Computed values

| Compound | Symmetry | Functional | V/N [Å³ per atom] |
|---|---|---|---|
| Y₂S₂Se | P3̄m1 | PBE+D3(BJ) | 32.1 |